{"formula": "MoF5* → MoF4* + F* on Mo(110) precovered with 10.7 H/nm²", "case": "simulation cell of 1.12 nm² in the surface plane", "xc": "rev-vdW-DF2", "Mo-F separation at the saddle point for the dissociating bond [Å]": 2.14, "ν‡ (magnitude of the imaginary frequency, fixed slab) [1/cm]": 29, "q_ads(TS), net Bader charge [e]": -1.46, "ΔZPE‡ (forward) [eV]": -0.01}
{"formula": "dissociation of adsorbed MoF3 into adsorbed MoF2 and F on Mo/Si-terminated tetragonal MoSi2(110)", "xc": "rev-vdW-DF2", "Mo-F separation at the saddle point for the dissociating bond [Å]": 3.03, "ν‡ (magnitude of the imaginary frequency, fixed slab) [1/cm]": 54, "q_ads(TS), net Bader charge [e]": -1.31, "ΔZPE‡ (forward) [eV]": -0.01}